orthorhombic AlLuO3 was studied in derived from HSE06, and from the study of self-trapping (r²SCAN, with the carrier's self-interaction removed), with any spin-orbit correction, where its calculated band gap (including any spin-orbit correction) minus the self-trapped hole level depth equals 6.50 eV.
Within derived from HSE06, and from the study of self-trapping (r²SCAN+rVV10, with the carrier's self-interaction removed), with any spin-orbit correction, BaC2N2O2 (R-3c, rhombohedral) is found to have a calculated band gap (including any spin-orbit correction) minus the self-trapped hole level depth of 3.88 eV.
Within derived from HSE06, and from the study of self-trapping (r²SCAN+rVV10, with the carrier's self-interaction removed), with any spin-orbit correction, CuKNa2O2 (I4mm, tetragonal) is found to have a calculated band gap (including any spin-orbit correction) minus the self-trapped hole level depth of 2.12 eV.
Within derived from HSE06, and from the study of self-trapping (r²SCAN, with the carrier's self-interaction removed), with any spin-orbit correction, Sr4CaCl10 (R-3m) is found to have a calculated band gap (including any spin-orbit correction) minus the self-trapped hole level depth of 3.37 eV.